RPBE//rev-vdW-DF2 gives SiCl₄ on Si-terminated tetragonal MoSi₂(112) with 19.4 preadsorbed Mo atoms per nm² (periodic surface cell of 1.24 square nanometres) (remark: the same calculation in rev-vdW-DF2 missed its lab check on clean surfaces; an adsorbed state may be short-lived; it may split as it lands; it binds differently on the clean surface) a change in adsorption energy from the clean surface (positive if weaker) of -0.24 eV.
HSE06 on r2SCAN geometries gives an O atom (bonded to 3 In; 3.33 Å from the defect) at an O vacancy holding one H (charge -1; as H on metal; the missing O was bonded to 2 In, 1 Ga and 1 Zn; nearest metals In at 1.7 Å, Ga at 2.0 Å, In at 2.4 Å, Zn at 2.7 Å and Zn at 3.4 Å) in amorphous InGaZnO4 of low density (4.75 g/cm³) (remark: such values missed their lab check; a learned potential made the glass; it may ionize in a larger cell; metals trap two of the electrons, and in HSE06 such forms are almost never as stable as charge +1) a quadrupole coupling C_Q of ¹⁷O of 5.79 MHz.
harmonic transition-state theory on r2SCAN+rVV10//rev-vdW-DF2 predicts that the reaction BH3* → BH2* + H* on Mo(110) precovered with 2.3 (Cp) per nm² (1.75 nm² cell) (remark: the same calculation in rev-vdW-DF2 missed its lab check on clean surfaces' barriers; the barrier may be too high, as the path starts above the reactants' lowest state; any barrier to entering the layer is left out) has a log10 of the reaction probability per collision from the gas (300 °C, if the layer doesn't block it) of 0.0.
r2SCAN+rVV10 predicts that monoclinic (P21/c) ZrO2 with La on 12.5% of the cation sites and W on 6.25% of the cation sites (stress-free, one quasi-random Zr26La4W2O64 cell) (remark: the monoclinic phase is strongly distorted) has an effective coordination number of O of 2.9 and a mean bond length of O of 2.113 Å.
r2SCAN+rVV10 predicts that the reaction B-N + CH3OH → B-OCH3 + H-N of one molecule with one B-N bond in non-crystalline SiBCN with 8 atom % H (represented by Si₂₈B₂₄N₅₄C₈H₁₀) (at one 1.51 Å bond picked as typical, with the attacked B bonded to 2 N and 1 C, and the leaving N to 1 B and 2 Si at angles of 124° and 140° to the bond, at the transition state) (remark: the glass is a bond-switching model; the attacked bond doesn't fully break) has an imaginary wavenumber with the rest of the glass held still of 1470 cm-1, a distance from the attacked B to the leaving N of 1.77 Å, a distance from the attacked B to the molecule's O of 1.57 Å, a distance from the molecule's O to the transferred H of 1.22 Å and a distance from the leaving N to the transferred H of 1.34 Å.
r2SCAN+rVV10 predicts that Pr-doped polar orthorhombic HfO₂ (Pca2₁) with Pr on 18.8% of cation sites and charge-compensating vacancies on 4.69% of O sites (zero pressure, one Hf₂₆Pr₆O₆₁ SQS) (remark: the polar phase is strongly distorted) has a mean Born effective charge of Pr of 4.15 e, a mean Born effective charge of Hf of 5.12 e and a mean Born effective charge of O of -2.59 e.
HSE06 predicts that an As–Mg defect pair (As_N–Mg_Ga) in wurtzite GaN in P6₃mc, hexagonal (charge-state-specific ground-state geometry) (remark: the pair may not be bound; not checked against measurements) has a relaxation volume (charge -1, Fermi level at the valence band top) of 19.2 Å³, a relaxation volume (charge -1, Fermi level at the conduction band bottom) of 13.1 Å³, a slope of the formation energy with tensile biaxial strain in the (001) plane (charge -1, Fermi level at the valence band top) of -380 meV/% and a slope of the formation energy with tensile strain under uniaxial stress along [100] (charge -1, Fermi level at the valence band top) of -129 meV/%.
r2SCAN gives cleavage fracture on (111) planes in cubic CoAl in Pm3̄m, cubic (fracture surfaces ending in Al and Co layers respectively, originally 0.81 Å apart) (remark: alternating moments, which are left out, would lower it) a traction (at a rigid opening of 0.45 Å) of 38.0 GPa, a traction (at a rigid opening of 0.6 Å) of 39.5 GPa, a traction (at a rigid opening of 0.8 Å) of 37.8 GPa and a traction (at a rigid opening of 1.05 Å) of 32.8 GPa.